DFT results

DFT-r2SCAN predicts that triclinic RbCl₂F₇ (P1̄) has a m_e* at 19° from [11̄1̄] of 0.76 m_e, a m_e* at 7° from [011̄] of 7.2 m_e and a CB effective mass m_e* at 20° from the a* direction of 19 m_e.
r2SCAN+rVV10 gives orthorhombic Ba₃Te₂Se (Immm) a mean atoms-in-molecules (AIM) charge on Ba of 1.42 e, a mean atoms-in-molecules (AIM) charge on Te of -1.40 e and a mean atoms-in-molecules (AIM) charge on Se of -1.46 e.